According to r2SCAN, ordered W₀.₂₅Mo₀.₇₅S₀.₂₅Te₁.₇₅ [Pm, monoclinic] (remark: doubtful: it includes the strain energy of another functional's geometry) has an E_f of -0.3 eV per atom.
According to SevenNet-l3i5 (machine-learned potential), cubic SnSrO₃ [Pm-3m, cubic] has an E_f of -2.2 eV per atom.
At the LDA level, SnSb₂O₆ [R3, rhombohedral] (remark: doubtful: it includes the strain energy of another functional's geometry) shows an E_f of -1.6 eV per atom.
At the PBE level, GeSc₂SeTe₃ [Imm2, orthorhombic] shows an E_f of -0.9 eV per atom.
According to LDA, GaNaSSe [R3m, rhombohedral] has an E_f of -0.8 eV per atom.
At the r2SCAN level, Pb₃GeSn₂ [Cm, monoclinic] shows an E_f of 0.1 eV per atom.
At the PBE level, ordered PbHf₀.₅Ti₀.₅O₃ [P4/mmm, tetragonal] shows an E_f of -2.3 eV per atom.
According to r2SCAN, MnFe3Ge8 [C222] (remark: doubtful: it includes the strain energy of another functional's geometry) has an E_f of 0.1 eV per atom.